Relaxed structures from a DFT study of the reaction O-H* + P(NMe2)3 → O-P(NMe2)2* + HNMe2 (first ligand exchange) on hydroxylated α-Al2O3(0001), with 15.3 bridging OH per nm²

They can include metastable forms, forms that only their symmetry keeps from distorting, and reference structures, such as a clean host or a free molecule. Many lattices were held, and may come from another functional. Learned potentials proposed many of the starting structures, and made any amorphous part.

A slab (49 Al, 6 C, 39 H, 3 N, 84 O and 1 P atoms), relaxed in r2SCAN+rVV10 with the first 35 atoms held:
182
Lattice="12.5758 0 0 -6.2879 10.891 0 0 0 25" pbc="T T F"
Al 0.001 0 6
Al 8.085 1.556 6
Al 3.594 3.112 6
Al -0.897 4.668 6
Al 7.187 6.224 6
Al 2.696 7.78 6
Al -1.796 9.335 6
O 11.002 0.59 6.137
O 1.299 1.069 6.137
O 3.871 1.453 6.137
O 6.511 2.146 6.137
O 9.383 2.625 6.137
O -0.621 3.009 6.137
O 2.019 3.702 6.137
O 4.892 4.181 6.137
O 7.464 4.565 6.137
O -2.472 5.258 6.137
O 0.401 5.737 6.137
O 2.972 6.121 6.137
O 5.612 6.814 6.137
O -4.091 7.293 6.137
O -1.519 7.677 6.137
O 1.121 8.369 6.137
O 3.994 8.848 6.137
O 6.565 9.233 6.137
O -3.37 9.925 6.137
O -0.498 10.404 6.137
O 2.074 10.788 6.137
Al 5.39 1.038 7.002
Al 0.899 2.594 7.002
Al 8.984 4.149 7.002
Al 4.492 5.705 7.002
Al 0.001 7.261 7.002
Al -4.49 8.817 7.002
Al 3.594 10.373 7.002
Al 2.695 0.519 7.278
Al 10.78 2.075 7.279
Al 6.289 3.631 7.278
Al 1.797 5.187 7.278
Al -2.694 6.742 7.278
Al 5.39 8.298 7.279
Al 0.899 9.854 7.278
O 4.276 0.067 8.278
O 6.788 0.56 8.277
O 9.599 0.932 8.278
O -0.216 1.622 8.279
O 2.296 2.114 8.275
O 5.108 2.488 8.277
O 7.869 3.178 8.28
O 10.381 3.671 8.277
O 0.615 4.042 8.275
O 3.378 4.734 8.277
O 5.889 5.227 8.277
O 8.7 5.6 8.278
O -1.115 6.291 8.277
O 1.397 6.783 8.275
O 4.209 7.156 8.277
O 6.971 7.846 8.28
O -3.094 8.338 8.277
O -0.284 8.712 8.275
O 2.481 9.403 8.278
O 4.991 9.894 8.278
O -4.774 10.267 8.278
Al 8.087 1.555 9.15
Al 3.594 3.111 9.147
Al -0.896 4.667 9.149
Al -1.794 9.334 9.146
Al 7.187 6.222 9.15
Al 2.696 7.779 9.15
Al -6.287 10.889 9.15
Al 5.389 1.039 9.606
Al 0.896 2.594 9.607
Al 8.981 4.151 9.607
Al 4.488 5.707 9.606
Al -0.001 7.261 9.605
Al -4.495 8.817 9.607
Al 3.591 10.371 9.608
O 0.208 5.624 10.449
O 8.361 0.123 10.46
O 11.186 0.477 10.467
O 1.11 0.963 10.461
O 3.87 1.678 10.458
O 6.696 2.034 10.466
O 9.197 2.521 10.464
O -0.623 3.231 10.462
O 2.204 3.588 10.461
O 4.708 4.075 10.46
O 7.463 4.79 10.461
O -2.289 5.144 10.467
O 2.968 6.345 10.453
O 5.797 6.7 10.467
O 8.298 7.188 10.464
O -1.519 7.902 10.46
O 1.303 8.265 10.455
O 3.805 8.741 10.464
O 6.562 9.456 10.462
O -3.186 9.813 10.463
O -0.685 10.301 10.461
Al 2.694 0.519 11.376
Al 10.782 2.073 11.384
Al 6.29 3.63 11.382
Al 1.793 5.186 11.385
Al -2.692 6.741 11.38
Al 5.387 8.295 11.387
Al 0.9 9.851 11.38
Al 12.553 0.019 11.719
Al 8.064 1.577 11.717
Al 3.573 3.135 11.711
Al -0.915 4.686 11.716
Al 7.166 6.244 11.718
Al 2.668 7.789 11.719
Al -1.821 9.357 11.711
O 1.516 6.671 12.547
O 6.946 0.442 12.611
H 4.82 0.607 12.64
O 9.605 1.101 12.566
O -0.422 1.541 12.628
O 2.452 1.995 12.602
O 5.112 2.657 12.566
O 7.664 3.098 12.626
O -2.037 3.554 12.613
H 8.421 3.711 12.646
O 0.622 4.213 12.571
O 3.168 4.652 12.611
O 6.052 5.107 12.614
H 3.898 5.295 12.637
O 8.709 5.771 12.568
O -1.313 6.216 12.617
H -0.548 6.822 12.618
O 4.212 7.316 12.562
O 6.763 7.764 12.627
O -2.939 8.222 12.606
H 7.516 8.383 12.645
O -0.285 8.896 12.579
O 2.273 9.318 12.62
O 5.141 9.776 12.608
H 3.033 9.926 12.638
O -4.767 10.435 12.563
O -2.22 10.879 12.622
H 0.33 2.159 12.651
H 7.374 0.15 13.422
H 2.869 1.684 13.411
H -1.611 3.26 13.424
H 6.484 4.802 13.418
H -2.517 7.931 13.419
H 5.541 9.479 13.43
H 9.77 1.381 13.467
H 5.274 2.936 13.469
H 0.824 4.509 13.464
H 8.86 6.065 13.467
H 1.681 6.424 13.474
H 4.356 7.549 13.48
H -0.174 9.249 13.463
H -4.602 10.707 13.466
H 3.054 3.297 14.845
H 1.494 8.36 14.832
H 4.557 5.257 14.907
H -0.82 5.461 14.864
P 1.72 5.81 15.724
C 2.896 3.422 15.927
H -1.335 4.088 15.874
C -0.88 5.089 15.891
C 1.645 8.486 15.908
C 4.344 5.322 15.987
H 2.379 9.291 16.044
H 1.91 3.029 16.179
N 3.009 4.827 16.321
H 4.455 6.361 16.298
H 0.7 8.811 16.373
H 3.651 2.841 16.467
H 5.085 4.719 16.522
N 0.436 5.036 16.5
H -1.56 5.75 16.45
N 2.149 7.255 16.492
C 0.433 4.593 17.881
C 2.446 7.358 17.908
H -0.039 3.604 17.959
H 3.191 8.146 18.079
H 1.458 4.513 18.246
H 2.853 6.414 18.271
H -0.126 5.282 18.531
H 1.552 7.61 18.499

A slab (49 Al, 21 H and 84 O atoms), relaxed in r2SCAN+rVV10 with the first 35 atoms held:
154
Lattice="12.5758 0 0 -6.2879 10.891 0 0 0 25" pbc="T T F"
Al 0.001 0 6
Al 8.085 1.556 6
Al 3.594 3.112 6
Al -0.897 4.668 6
Al 7.187 6.224 6
Al 2.696 7.78 6
Al -1.796 9.335 6
O 11.002 0.59 6.137
O 1.299 1.069 6.137
O 3.871 1.453 6.137
O 6.511 2.146 6.137
O 9.383 2.625 6.137
O -0.621 3.009 6.137
O 2.019 3.702 6.137
O 4.892 4.181 6.137
O 7.464 4.565 6.137
O -2.472 5.258 6.137
O 0.401 5.737 6.137
O 2.972 6.121 6.137
O 5.612 6.814 6.137
O -4.091 7.293 6.137
O -1.519 7.677 6.137
O 1.121 8.369 6.137
O 3.994 8.848 6.137
O 6.565 9.233 6.137
O -3.37 9.925 6.137
O -0.498 10.404 6.137
O 2.074 10.788 6.137
Al 5.39 1.038 7.002
Al 0.899 2.594 7.002
Al 8.984 4.149 7.002
Al 4.492 5.705 7.002
Al 0.001 7.261 7.002
Al -4.49 8.817 7.002
Al 3.594 10.373 7.002
Al 2.697 0.519 7.279
Al 10.78 2.074 7.278
Al 6.289 3.631 7.278
Al 1.797 5.186 7.278
Al -2.694 6.743 7.279
Al 5.391 8.299 7.279
Al 0.897 9.856 7.278
O 4.276 0.068 8.279
O 6.787 0.561 8.275
O 9.6 0.932 8.276
O -0.214 1.621 8.279
O 2.296 2.116 8.276
O 5.107 2.49 8.276
O 7.87 3.179 8.279
O 10.381 3.67 8.274
O 0.615 4.044 8.278
O 3.375 4.737 8.281
O 5.888 5.227 8.276
O 8.7 5.599 8.277
O -1.113 6.289 8.278
O 1.397 6.782 8.279
O 4.206 7.154 8.279
O 6.972 7.845 8.279
O -3.09 8.337 8.278
O -0.283 8.71 8.278
O 2.479 9.403 8.277
O 4.992 9.894 8.274
O -4.771 10.266 8.276
Al -0.899 4.666 9.144
Al 7.188 6.221 9.149
Al 2.693 7.782 9.144
Al -6.283 10.886 9.147
Al 8.085 1.555 9.153
Al 3.596 3.11 9.15
Al -1.794 9.338 9.157
Al 5.389 1.041 9.61
Al 0.898 2.588 9.605
Al 8.977 4.147 9.606
Al 4.487 5.708 9.607
Al -0.002 7.265 9.604
Al -4.485 8.815 9.608
Al 3.592 10.376 9.604
O 8.363 0.13 10.453
O 11.193 0.471 10.461
O 1.119 0.96 10.462
O 3.87 1.685 10.458
O 6.696 2.042 10.461
O 9.199 2.519 10.464
O -0.625 3.224 10.456
O 2.2 3.592 10.462
O 4.699 4.082 10.464
O 7.46 4.79 10.459
O -2.29 5.137 10.463
O 0.205 5.631 10.466
O 2.962 6.352 10.467
O 5.796 6.702 10.464
O 8.301 7.184 10.465
O -1.515 7.886 10.467
O 1.303 8.264 10.467
O 3.814 8.742 10.452
O 6.57 9.453 10.457
O -3.177 9.802 10.466
O -0.686 10.298 10.456
Al 2.713 0.511 11.38
Al 10.781 2.054 11.382
Al 6.286 3.632 11.386
Al 1.787 5.188 11.367
Al -2.69 6.734 11.386
Al 5.397 8.296 11.38
Al 0.901 9.885 11.391
Al -0.008 0.012 11.714
Al 8.067 1.586 11.728
Al 3.563 3.143 11.72
Al -0.936 4.646 11.707
Al 7.167 6.243 11.716
Al 2.686 7.822 11.701
Al -1.788 9.338 11.734
O 0.623 4.221 12.547
O 6.919 0.477 12.572
H 4.846 0.578 12.64
O 9.609 1.086 12.556
O -0.415 1.531 12.621
O 2.452 1.999 12.61
H 0.344 2.139 12.637
O 5.103 2.678 12.567
O 7.662 3.109 12.624
O 10.526 3.525 12.603
H 8.411 3.73 12.644
O 3.144 4.681 12.617
O 6.039 5.117 12.604
H 3.9 5.295 12.643
O 8.709 5.764 12.564
O -1.335 6.152 12.642
O 1.494 6.727 12.61
O 4.206 7.322 12.564
O 6.766 7.764 12.621
O -2.912 8.205 12.613
H 7.516 8.385 12.642
O -0.247 9.003 12.628
O 2.29 9.337 12.6
O 5.153 9.772 12.602
H 3.033 9.964 12.635
O -4.756 10.428 12.561
O -2.213 10.874 12.607
H -0.499 6.636 12.651
H 0.185 8.18 12.876
H 7.147 0.112 13.43
H 2.875 1.699 13.42
H -1.66 3.242 13.435
H 6.436 4.828 13.43
H 1.878 6.432 13.442
H 5.554 9.484 13.427
H 9.774 1.317 13.47
H 5.279 2.922 13.475
H 0.82 4.39 13.468
H 8.869 6.038 13.468
H 4.366 7.604 13.466
H -2.516 7.95 13.451
H -4.586 10.692 13.465

A slab (49 Al, 4 C, 32 H, 2 N, 84 O and 1 P atoms), relaxed in r2SCAN+rVV10 with the first 35 atoms held:
172
Lattice="12.5758 0 0 -6.2879 10.891 0 0 0 25" pbc="T T F"
Al 0.001 0 6
Al 8.085 1.556 6
Al 3.594 3.112 6
Al -0.897 4.668 6
Al 7.187 6.224 6
Al 2.696 7.78 6
Al -1.796 9.335 6
O 11.002 0.59 6.137
O 1.299 1.069 6.137
O 3.871 1.453 6.137
O 6.511 2.146 6.137
O 9.383 2.625 6.137
O -0.621 3.009 6.137
O 2.019 3.702 6.137
O 4.892 4.181 6.137
O 7.464 4.565 6.137
O -2.472 5.258 6.137
O 0.401 5.737 6.137
O 2.972 6.121 6.137
O 5.612 6.814 6.137
O -4.091 7.293 6.137
O -1.519 7.677 6.137
O 1.121 8.369 6.137
O 3.994 8.848 6.137
O 6.565 9.233 6.137
O -3.37 9.925 6.137
O -0.498 10.404 6.137
O 2.074 10.789 6.137
Al 5.391 1.038 7.002
Al 0.899 2.594 7.002
Al 8.984 4.149 7.002
Al 4.492 5.705 7.002
Al 0.001 7.261 7.002
Al -4.491 8.817 7.002
Al 3.594 10.373 7.002
Al 2.696 0.519 7.278
Al 10.78 2.075 7.278
Al 6.289 3.631 7.279
Al 1.797 5.188 7.28
Al -2.694 6.742 7.277
Al 5.39 8.299 7.28
Al 0.899 9.855 7.278
O 4.278 0.065 8.277
O 6.789 0.559 8.277
O 9.6 0.932 8.278
O -0.214 1.623 8.277
O 2.298 2.115 8.274
O 5.108 2.486 8.275
O 7.87 3.178 8.278
O 10.381 3.671 8.272
O 0.618 4.046 8.277
O 3.375 4.737 8.286
O 5.887 5.226 8.273
O 8.699 5.6 8.275
O -1.11 6.289 8.277
O 1.401 6.784 8.279
O 4.202 7.151 8.287
O 6.969 7.847 8.277
O -3.094 8.338 8.273
O -0.279 8.71 8.278
O 2.477 9.403 8.278
O 4.992 9.896 8.275
O -4.773 10.268 8.275
Al 0.003 0 9.149
Al 3.597 3.108 9.146
Al -0.895 4.666 9.144
Al 7.183 6.221 9.146
Al -1.794 9.331 9.148
Al 8.088 1.556 9.151
Al 2.691 7.785 9.155
Al 5.394 1.033 9.605
Al 0.899 2.594 9.606
Al 8.982 4.15 9.603
Al 4.48 5.705 9.614
Al 0.002 7.263 9.608
Al -4.492 8.82 9.602
Al 3.594 10.377 9.606
O -0.622 3.237 10.448
O -1.529 7.898 10.447
O 3.809 8.744 10.449
O 8.364 0.123 10.461
O 11.189 0.481 10.466
O 1.114 0.964 10.46
O 3.875 1.673 10.455
O 6.701 2.032 10.462
O 9.199 2.523 10.463
O 2.208 3.578 10.466
O 4.712 4.07 10.456
O 7.464 4.789 10.457
O -2.285 5.146 10.453
O 0.228 5.648 10.475
O 2.948 6.336 10.502
O 5.799 6.699 10.456
O 8.294 7.188 10.455
O 1.313 8.249 10.477
O 6.567 9.462 10.453
O -3.183 9.812 10.459
O -0.682 10.293 10.461
Al 2.7 0.515 11.379
Al 10.784 2.082 11.382
Al 6.297 3.627 11.378
Al 1.8 5.146 11.422
Al -2.705 6.74 11.365
Al 5.402 8.308 11.37
Al 0.904 9.854 11.385
Al -0.017 0.032 11.72
Al 8.068 1.573 11.722
Al 3.588 3.115 11.709
Al -0.912 4.693 11.703
Al 7.16 6.244 11.714
Al 2.695 7.795 11.724
Al -1.816 9.355 11.717
H -0.63 6.899 12.549
O 4.256 7.337 12.512
O -0.269 8.873 12.528
O 6.936 0.441 12.594
H 4.831 0.589 12.644
O 9.612 1.108 12.569
O -0.415 1.558 12.62
O 2.455 1.998 12.601
H 0.336 2.179 12.648
O 5.128 2.646 12.557
O 7.667 3.098 12.623
O -2.034 3.566 12.607
H 8.424 3.712 12.642
O 0.613 4.256 12.566
O 3.2 4.637 12.603
O 6.046 5.106 12.607
H 3.936 5.274 12.59
O 8.704 5.766 12.555
O -1.33 6.228 12.598
O 6.777 7.772 12.615
O -2.947 8.224 12.597
H 7.541 8.376 12.628
O 2.284 9.325 12.613
O 5.153 9.786 12.606
O -4.763 10.435 12.553
O -2.22 10.874 12.62
H 3.034 9.946 12.65
O 1.67 6.694 12.819
H 7.273 0.137 13.441
H 2.847 1.701 13.427
H -1.599 3.273 13.413
H 6.464 4.811 13.421
H 4.362 7.577 13.432
H -2.563 7.946 13.432
H 5.567 9.473 13.416
H 9.768 1.398 13.469
H 5.301 2.903 13.463
H 0.645 4.676 13.464
H 8.876 6.034 13.458
H -0.029 8.845 13.462
H -4.577 10.664 13.464
P 1.355 7.034 14.369
H 3.965 5.605 14.682
H 2.472 4.227 14.81
N 0.798 5.483 14.949
H 4.915 7.023 15.135
N 2.821 7.304 15.183
H -1.086 6.35 15.27
H 3.801 9.178 15.312
C 3.995 6.458 15.356
C 1.676 4.462 15.516
H 1.088 3.55 15.673
H -0.966 4.637 15.7
C -0.438 5.597 15.72
H 2.067 9.19 15.682
C 2.986 8.612 15.792
H 4.084 6.106 16.393
H 2.097 4.765 16.485
H -0.253 5.863 16.773
H 3.218 8.52 16.862

A slab (49 Al, 4 C, 32 H, 2 N, 84 O and 1 P atoms), relaxed in r2SCAN+rVV10 with the first 35 atoms held:
172
Lattice="12.5758 0 0 -6.2879 10.891 0 0 0 25" pbc="T T F"
Al 0.001 0 6
Al 8.085 1.556 6
Al 3.594 3.112 6
Al -0.897 4.668 6
Al 7.187 6.224 6
Al 2.696 7.78 6
Al -1.796 9.335 6
O 11.002 0.59 6.137
O 1.299 1.069 6.137
O 3.871 1.453 6.137
O 6.511 2.146 6.137
O 9.383 2.625 6.137
O -0.621 3.009 6.137
O 2.019 3.702 6.137
O 4.892 4.181 6.137
O 7.464 4.565 6.137
O -2.472 5.258 6.137
O 0.401 5.737 6.137
O 2.972 6.121 6.137
O 5.612 6.814 6.137
O -4.091 7.293 6.137
O -1.519 7.677 6.137
O 1.121 8.369 6.137
O 3.994 8.848 6.137
O 6.565 9.233 6.137
O -3.37 9.925 6.137
O -0.498 10.404 6.137
O 2.074 10.789 6.137
Al 5.391 1.038 7.002
Al 0.899 2.594 7.002
Al 8.984 4.149 7.002
Al 4.492 5.705 7.002
Al 0.001 7.261 7.002
Al -4.491 8.817 7.002
Al 3.594 10.373 7.002
Al 2.697 0.518 7.278
Al 10.779 2.075 7.278
Al 6.289 3.631 7.278
Al 1.797 5.188 7.279
Al -2.694 6.743 7.278
Al 5.39 8.299 7.28
Al 0.899 9.855 7.279
O 4.277 0.066 8.278
O 6.788 0.559 8.277
O 9.599 0.933 8.278
O -0.215 1.623 8.278
O 2.297 2.115 8.274
O 5.108 2.488 8.275
O 7.871 3.178 8.279
O 10.382 3.67 8.273
O 0.617 4.046 8.278
O 3.376 4.737 8.284
O 5.888 5.225 8.272
O 8.7 5.599 8.276
O -1.11 6.288 8.277
O 1.399 6.784 8.28
O 4.202 7.152 8.286
O 6.97 7.847 8.275
O -3.094 8.339 8.272
O -0.279 8.711 8.278
O 2.478 9.404 8.28
O 4.991 9.895 8.275
O -4.773 10.268 8.275
Al 0.003 -0.001 9.148
Al 3.597 3.108 9.146
Al -0.897 4.666 9.144
Al 7.184 6.221 9.143
Al 8.086 1.554 9.153
Al 2.69 7.785 9.157
Al -1.795 9.333 9.152
Al 5.392 1.034 9.608
Al 0.898 2.591 9.603
Al 8.981 4.148 9.603
Al 4.482 5.708 9.612
Al 0.002 7.269 9.609
Al -4.489 8.819 9.602
Al 3.59 10.377 9.607
O 5.807 6.698 10.448
O -1.533 7.893 10.441
O 8.361 0.124 10.463
O 11.189 0.479 10.464
O 1.113 0.963 10.459
O 3.873 1.679 10.457
O 6.698 2.038 10.461
O 9.2 2.522 10.465
O -0.62 3.237 10.454
O 2.207 3.582 10.456
O 4.707 4.078 10.46
O 7.465 4.788 10.459
O -2.284 5.142 10.456
O 0.226 5.647 10.478
O 2.946 6.344 10.491
O 8.296 7.187 10.454
O 1.316 8.254 10.48
O 3.812 8.743 10.453
O 6.569 9.459 10.452
O -3.185 9.811 10.462
O -0.687 10.294 10.46
Al 2.7 0.516 11.38
Al 10.786 2.076 11.382
Al 6.292 3.629 11.38
Al 1.803 5.157 11.384
Al -2.701 6.742 11.362
Al 5.405 8.301 11.362
Al 0.895 9.857 11.403
Al 12.558 0.022 11.717
Al 8.068 1.578 11.723
Al 3.578 3.127 11.712
Al -0.915 4.685 11.708
Al 7.166 6.242 11.709
Al 2.699 7.814 11.733
Al -1.812 9.354 11.725
H -0.595 6.86 12.525
O 4.26 7.305 12.487
O -0.274 8.928 12.535
O 6.923 0.464 12.581
H 4.829 0.586 12.643
O 9.613 1.106 12.566
O -0.416 1.548 12.62
O 2.446 2.003 12.599
H 0.345 2.157 12.642
O 5.115 2.667 12.567
O 7.668 3.104 12.624
O -2.031 3.56 12.611
H 8.423 3.719 12.64
O 0.627 4.242 12.553
O 3.167 4.654 12.6
O 6.053 5.112 12.617
H 3.905 5.287 12.618
O 8.71 5.767 12.557
O -1.321 6.221 12.596
O 6.773 7.766 12.616
O -2.941 8.217 12.601
H 7.53 8.379 12.639
O 2.305 9.348 12.617
O 5.147 9.776 12.596
H 3.046 9.982 12.611
O -4.766 10.435 12.56
O -2.229 10.882 12.617
O 1.623 6.761 12.8
H 2.845 1.714 13.424
H -1.609 3.268 13.425
H 6.497 4.8 13.411
H 4.493 7.386 13.409
H -2.546 7.936 13.432
H -0.039 8.524 13.4
H 5.534 9.465 13.419
H 7.175 0.154 13.452
H 9.771 1.377 13.471
H 5.27 2.951 13.468
H 0.785 4.527 13.47
H 8.867 6.059 13.456
H -4.595 10.696 13.465
P 1.46 6.426 14.369
H 3.429 8.673 14.715
N 0.404 7.73 14.891
H 1.615 9.442 14.884
H -1.133 6.313 15.118
H 4.501 5.296 15.191
N 2.905 6.686 15.211
H 4.786 7.634 15.198
C 3.727 7.874 15.393
C 0.877 8.96 15.523
H 2.908 4.624 15.582
C -0.749 7.2 15.624
H -1.537 7.964 15.645
H 0.024 9.641 15.634
C 3.557 5.488 15.724
H 3.682 8.243 16.426
H 1.304 8.784 16.52
H -0.504 6.944 16.666
H 3.778 5.599 16.794

A slab (49 Al, 4 C, 32 H, 2 N, 84 O and 1 P atoms), relaxed in r2SCAN+rVV10 with the first 35 atoms held:
172
Lattice="12.5758 0 0 -6.2879 10.891 0 0 0 25" pbc="T T F"
Al 0.001 0 6
Al 8.085 1.556 6
Al 3.594 3.112 6
Al -0.897 4.668 6
Al 7.187 6.224 6
Al 2.696 7.78 6
Al -1.796 9.335 6
O 11.002 0.59 6.137
O 1.299 1.069 6.137
O 3.871 1.453 6.137
O 6.511 2.146 6.137
O 9.383 2.625 6.137
O -0.621 3.009 6.137
O 2.019 3.702 6.137
O 4.892 4.181 6.137
O 7.464 4.565 6.137
O -2.472 5.258 6.137
O 0.401 5.737 6.137
O 2.972 6.121 6.137
O 5.612 6.814 6.137
O -4.091 7.293 6.137
O -1.519 7.677 6.137
O 1.121 8.369 6.137
O 3.994 8.848 6.137
O 6.565 9.233 6.137
O -3.37 9.925 6.137
O -0.498 10.404 6.137
O 2.074 10.789 6.137
Al 5.391 1.038 7.002
Al 0.899 2.594 7.002
Al 8.984 4.149 7.002
Al 4.492 5.705 7.002
Al 0.001 7.261 7.002
Al -4.491 8.817 7.002
Al 3.594 10.373 7.002
Al 2.697 0.518 7.277
Al 10.78 2.075 7.278
Al 6.289 3.631 7.278
Al 1.798 5.188 7.278
Al -2.694 6.743 7.278
Al 5.39 8.298 7.28
Al 0.898 9.855 7.278
O 4.277 0.066 8.277
O 6.789 0.56 8.276
O 9.601 0.933 8.277
O -0.214 1.621 8.278
O 2.298 2.112 8.272
O 5.109 2.488 8.275
O 7.871 3.179 8.279
O 10.382 3.671 8.274
O 0.617 4.045 8.277
O 3.376 4.737 8.284
O 5.889 5.227 8.274
O 8.701 5.6 8.277
O -1.112 6.288 8.278
O 1.399 6.783 8.276
O 4.202 7.151 8.286
O 6.969 7.846 8.278
O -3.095 8.339 8.274
O -0.281 8.711 8.277
O 2.478 9.404 8.278
O 4.991 9.894 8.277
O -4.774 10.267 8.277
Al 3.598 3.106 9.144
Al -0.897 4.666 9.146
Al 7.185 6.222 9.147
Al 8.089 1.556 9.152
Al 2.69 7.786 9.152
Al -1.797 9.335 9.152
Al -6.285 10.888 9.151
Al 5.394 1.037 9.607
Al 0.898 2.587 9.601
Al 8.982 4.151 9.606
Al 4.483 5.707 9.612
Al -0.002 7.267 9.604
Al -4.492 8.82 9.607
Al 3.593 10.374 9.608
O 2.214 3.575 10.447
O -1.529 7.896 10.447
O 8.365 0.126 10.457
O 11.19 0.479 10.465
O 1.115 0.962 10.462
O 3.876 1.676 10.458
O 6.701 2.037 10.463
O 9.201 2.524 10.464
O -0.619 3.236 10.452
O 4.71 4.075 10.457
O 7.465 4.792 10.459
O -2.282 5.143 10.463
O 0.224 5.645 10.468
O 2.942 6.34 10.491
O 5.796 6.7 10.46
O 8.296 7.187 10.458
O 1.312 8.252 10.466
O 3.806 8.737 10.455
O 6.564 9.458 10.46
O -3.182 9.812 10.464
O -0.685 10.298 10.457
Al 2.703 0.514 11.38
Al 10.786 2.078 11.381
Al 6.295 3.631 11.382
Al 1.801 5.145 11.368
Al -2.697 6.742 11.371
Al 5.39 8.299 11.386
Al 0.9 9.863 11.382
Al 12.558 0.021 11.72
Al 8.07 1.58 11.723
Al 3.583 3.126 11.71
Al -0.902 4.685 11.712
Al 7.163 6.247 11.713
Al 2.669 7.795 11.722
Al -1.801 9.354 11.727
O 0.648 4.229 12.53
H -0.572 6.853 12.545
O 4.222 7.323 12.529
O -0.253 8.908 12.523
O 6.936 0.458 12.59
H 4.839 0.584 12.648
O 9.615 1.11 12.564
O -0.412 1.55 12.621
O 2.458 2.001 12.608
H 0.345 2.164 12.635
O 5.12 2.663 12.565
O 7.668 3.106 12.624
O -2.021 3.562 12.614
H 8.42 3.724 12.645
O 3.173 4.66 12.588
O 6.045 5.114 12.606
H 3.916 5.288 12.61
O 8.708 5.772 12.564
O -1.311 6.221 12.603
O 6.768 7.768 12.62
O -2.94 8.224 12.596
H 7.519 8.388 12.636
O 2.287 9.332 12.605
O 5.14 9.783 12.6
H 3.049 9.939 12.626
O -4.764 10.437 12.563
O -2.219 10.878 12.622
O 1.532 6.729 12.795
H 7.262 0.13 13.432
H 2.882 1.696 13.415
H -1.593 3.255 13.419
H 0.93 4.512 13.42
H 6.452 4.825 13.427
H -2.567 7.972 13.445
H 0.118 8.716 13.406
H 5.507 9.474 13.433
H 9.773 1.373 13.471
H 5.285 2.934 13.468
H 8.848 6.073 13.463
H 4.326 7.446 13.475
H -4.598 10.702 13.468
P 1.854 6.789 14.387
H -0.8 5.216 14.725
H -1.164 7.114 14.778
N 1.292 5.281 15.013
N 0.733 8 14.956
H -0.065 3.729 15.328
H 2.398 9.229 15.31
H 2.251 3.45 15.385
C -0.041 4.826 15.402
H 3.315 4.866 15.386
C -0.637 7.815 15.422
H -1.158 8.782 15.373
H 0.822 9.992 15.605
C 2.331 4.504 15.683
C 1.397 9.062 15.708
H -0.291 5.094 16.437
H -0.688 7.462 16.462
H 2.241 4.565 16.778
H 1.47 8.834 16.783
